Computed values

Formula	Symmetry	System	Functional	Remark	Result
B2 PdAl	Pm-3m, #221	-	HSEsol	-	DOS within ~0.2 eV of E_F 0.255 states/eV per atom; average Fermi velocity 12.78 10⁵ m/s
Ba3ZnO	Pm-3m, #221	-	MACE-MPA-0 (machine-learned potential)	-	B_0 27 GPa
CsKMgSe2	I-4m2	-	r2SCAN	-	volume per atom 35 Å3/atom
ordered CdSnAsP0.5Sb0.5	C2, #5	-	optB88-vdW	-	formation energy per atom -0.1 eV/atom
YRhBC	P4/nmm, #129	-	PET-OMat-S (machine-learned potential)	-	C44 41.15 GPa; polycrystalline Poisson's ratio ν (Hill average) 0.332; longitudinal sound velocity v_l (polycrystalline) 6.086 km s⁻¹; polycrystalline shear wave velocity 3.050 km s⁻¹; Θ_D (elastic) 429.0 K
ordered Sn0.5Si0.5O2	Cmmm, #65	+1% uniaxial strain along [001]	r2SCAN	without LO-TO splitting	highest phonon wavenumber at q = 0 (without LO–TO splitting) 857 1/cm
LiZrIrSi	F-43m, #216	-	PBEsol	-	C44 102.4 GPa; polycrystalline Poisson's ratio ν (Hill average) 0.299; longitudinal sound velocity v_l (polycrystalline) 5.520 km s⁻¹; polycrystalline shear wave velocity 2.954 km s⁻¹; Θ_D (elastic) 402.7 K
SnGeO4	I-4m2	-	PBEsol	doubtful	κ_lat ⊥ c at 300 K 11.27 W/(m K); c-axis component of the lattice thermal conductivity tensor at 300 K 9.632 W/(m K)
ordered Hf0.25Zr0.75Se1.5Te0.5	P3m1, #156	+0.75% biaxial strain in the (0001) plane	mBEEF	-	theoretical band gap 0.0 eV
ordered In0.6Al0.4As0.2Sb0.8	R3m, #160	at 1.5 GPa	r2SCAN	-	volume per atom 31 Å3/atom
GaAl2N3	I-4m2, #119	at 6 GPa	r2SCAN	without LO-TO splitting	highest phonon wavenumber at q = 0 (without LO–TO splitting) 814 1/cm
CaWSe4	I41/a	-	PBEsol	-	Θ_D (elastic) 149.2 K
LaCaAuAg	F-43m, #216	-	HSE06	-	lowest zone-center optical phonon frequency (negative if imaginary) 46.82 1/cm
YZn2Ge	P4/mmm, #123	+0.8% biaxial strain in the (001) plane	LDA	without LO-TO splitting	highest phonon wavenumber at q = 0 (without LO–TO splitting) 235 1/cm
ordered Mg0.25Zn0.75Se0.5S0.25Te0.25	Cm, #8	-	PBEsol	-	electron effective mass m* 0.13 m₀
HgZn2CdTe4	Pm	-	PBEsol	without LO-TO splitting	highest phonon wavenumber at q = 0 (without LO–TO splitting) 180 1/cm